According to DFT-HSE06, a neutral O vacancy in wolframite InTaO4 has a change of the net moment by a vacancy of 0.00 μB.

According to r²SCAN+U+rVV10, Na2Cu(SO4)2 (C2/m) has a net magnetic moment of 0.00 μB/atom.